Computed values

Within r²SCAN+SOC, pyrite-type nickel diarsenide (remark: The undoped crystal's own electrons and holes change the coefficient by 10 μV/K or more up to 10²¹ per cm³ at 300 K, up to 10²¹ at 600 K and up to 10²¹ at 900 K, and the second set's often at heavier doping and lower temperature too. Those values hang on the overlap, and on giving electrons and holes the same relaxation time. r2SCAN can close a real gap. HSE06 gives these bands no gap) is found to have an intrinsic S at T = 300 K (DOS scattering model) of 11 μV K⁻¹, an intrinsic S at T = 600 K (DOS scattering model) of 19 μV K⁻¹ and an intrinsic S at T = 900 K (DOS scattering model) of 24 μV K⁻¹.